formula & case & functional & remark & ΔE$_{seg}$ from layer 6 to layer 3, negative when the atom prefers layer 3 [eV] \\
\hline
clean GaN(10-10) under −3.0% biaxial strain & neutral O atom on N's site, surface cell area 1.24 nm² & r2SCAN+rVV10 & this method missed its lab check; the dopant has lost some of that site's bonds; the reference has a trapped carrier, so it depends on that one's depth & -0.67 \\